When hexagonal Sc5Sn3Se in P63/mcm is calculated with DFT-r2SCAN, the formation energy is -1.02 eV atom⁻¹.
When tetragonal Y3Ru2Ag in P4/mmm is calculated with DFT-r2SCAN, the reflectance at 450 nm is 44 %, the reflectance at 550 nm is 48 %, the reflectance at 633 nm is 51 % and the reflectance at 650 nm is 52 %.
We ran DFT-HSE06 on cubic AuIr5S8 in F-43m and found that its largest unsigned sphere-projected magnetic moment among iridium sites is 0.94 μ_B.
When cubic RbMg4Mn6O15 in Im-3m is calculated with r²SCAN+U, the interband ε_2 at 3 eV is 2.3 and the interband ε_2 at 5 eV is 7.1.